DFT results

When CuAgCdSiTe4 (space group C2) is calculated with WC (remark: doubtful: it includes the strain energy of another functional's geometry), the mixing energy relative to Cu2CdSiTe4 and Ag2CdSiTe4 in the I-42m structure is -0.453 meV per atom.